* trigonal ordered Sn0.875Si0.125C (#156): rev-vdW-DF2 density 6.189 g/cm3, average nearest-neighbour interatomic distance 2.059 angstrom, lattice parameter along the a axis 3.212 angstrom, cell parameter along the c axis 28.69 angstrom, average Sn-site bond length (first coordination sphere) 2.141 angstrom
* tetragonal SrTaRu2Si2 (#99): DFT-r2SCAN DOS within ~0.2 eV of E_F 0.609 states/eV per atom
* marcasite-type RuP2, -1.5% isotropic strain within the (100) plane: CHGNet 0.3.0 (machine-learned potential) energy relative to the unstrained structure 2.503 meV per atom, average in-plane normal stress (+ tensile, − compressive) -1.588 GPa
* rhombohedral LaAlO3 (#167), +1.6% (0001) biaxial strain, out-of-plane dimension fixed: optB88-vdW (remark: doubtful) hole effective mass m_h* harmonically averaged over directions 1.671 mₑ
* orthorhombic ordered Si0.125Ge0.875 (#25): GFN1-xTB (tight binding) average volume per atom 24.0 Å³ per atom
* Au2In3Al (Cmmm): PET-OMat-S (machine-learned potential) average volume per atom 23.1 Å³ per atom
* monoclinic Ti5Nb2N7 (#12): DFT-PBE DOS within ~0.4 eV of E_F 0.442 states/eV per atom, shear modulus (VRH average) 175.2 GPa, E_Hill 436.3 GPa
* orthorhombic FePtNi6 (#63), +1.5% isotropic strain within the (010) plane: PET-OMat-S (machine-learned potential) average volume per atom 11.8 Å³ per atom
* monoclinic ordered InP0.75As0.25 (#8): PET-OMat-S (machine-learned potential) average volume per atom 27.2 Å³ per atom
* orthorhombic ordered Ga0.75Al0.25P0.5As0.5 (#25), uniaxial [001] strain of +2%, laterally clamped: GFN1-xTB (tight binding) energy relative to the unstrained structure 2.546 meV per atom, stress along the uniaxial loading direction (positive for tension) 1.807 GPa
* monoclinic Se (#12), under 1 GPa pressure: DFT (LDA) average electron speed at the Fermi level 5.717 10⁵ m/s
* MgAl2SnO6 (R32): rigid-ion Morse (force field) lowest optical-branch frequency at the BZ center (negative for an imaginary mode) -191.3 cm^-1